KZn₂Bi₂ (I4/mmm, No. 139)
functional: r2SCAN+rVV10
formation energy: -0.22 eV/atom